| formula | symmetry | functional | frequency of the lowest Γ-point optical mode (negative values denote imaginary frequencies) [cm-1] |
|---|---|---|---|
| Rh$_2$AuGe | Fm$\bar{3}$m | PBEsol+SOC | 131.8 |